{"formula": "Al₂CuAu", "sg": "#156", "xc": "DFT-PBEsol", "second-order elastic constant C33 [GPa]": 221.1, "second-order elastic constant C44 [GPa]": 34.98, "isotropically averaged Drude plasma energy [eV]": 6.811, "Drude plasma frequency for light polarized in the basal plane [eV]": 6.858, "c-axis unscreened plasma energy [eV]": 6.714, "direction-averaged resistivity scaling figure of merit (ρ0λ) [10⁻¹⁶ Ω m²]": 10.65}
{"formula": "SrZn2Sb2", "sg": "P-3m1", "case": "+4.5% biaxial strain in the (0001) plane", "xc": "DFT-PBE", "strain-induced change in total energy [meV per atom]": 27.22, "direction-averaged in-plane stress σip (positive for tension) [GPa]": 3.133}
{"formula": "IrO₂", "sg": "#136", "case": "-1.2% biaxial strain in the (001) plane", "xc": "BLYP", "DOS within ~0.2 eV of EF [states/eV per atom]": 0.535, "strain-induced change in total energy [meV per atom]": 4.649, "direction-averaged in-plane stress σip (positive for tension) [GPa]": -5.172}
{"formula": "Al₂ScYN₄", "sg": "#166", "xc": "DFT-PBEsol", "Debye temperature from elastic constants [K]": 777.5}
{"formula": "face-centered cubic Ir", "case": "+2.25% shear strain between [001] and [110]", "xc": "DFT-r2SCAN", "electron-phonon resistivity at 300 K [μΩ·cm]": 4.8, "measured": "unstrained Ir (fcc, Fm-3m): resistivity 5.3 μΩ cm (273 K)"}
{"formula": "HgTe", "sg": "#216", "xc": "optB88-vdW", "E_form [eV per atom]": -0.14, "measured": "formation enthalpy -32.2 kJ/mol (cubic, 298 K)"}
{"formula": "CaLi₂GeO₄", "sg": "#121", "case": "+4.5% biaxial strain in the (001) plane", "xc": "PET-OMat-S (machine-learned potential)", "strain-induced change in total energy [meV per atom]": 18.01, "direction-averaged in-plane stress σip (positive for tension) [GPa]": 5.669}
{"formula": "Al₃Ag", "sg": "#194", "case": "on the lattice of IrAl3", "xc": "DFT-r2SCAN", "DOS within ~0.2 eV of EF [states/eV per atom]": 0.391}
{"formula": "AlB2-type ScB2", "sg": "P6/mmm", "xc": "DFT-PBEsol", "ρ [g/cm3]": 3.739, "mean nearest-neighbour (NN) spacing [angstrom]": 2.041, "a-axis lattice constant [angstrom]": 3.129, "unit cell dimension c [angstrom]": 3.488, "average of the 12 shortest interatomic distances from the Sc site [angstrom]": 2.511, "measured": "density 3.67 g/cm³ (hexagonal), a = 3.146, c = 3.518 Å (hexagonal)"}
{"formula": "AuCu3-type YIn3", "sg": "Pm-3m", "xc": "DFT-r2SCAN", "electron-phonon mass enhancement parameter λ": 0.497, "mean free path of electrons at 300 K [nm]": 9.418}
{"formula": "LaRh2B2C", "sg": "I4/mmm", "case": "on the lattice of LaNi2B2C", "xc": "DFT-r2SCAN", "c-axis resistivity–mean free path product [10⁻¹⁶ Ω m²]": 14.82}
{"formula": "face-centered tetragonal In", "xc": "DFT-PBE", "product of resistivity and electron mean free path in the ab plane [10⁻¹⁶ Ω m²]": 7.337, "c-axis resistivity–mean free path product [10⁻¹⁶ Ω m²]": 7.877}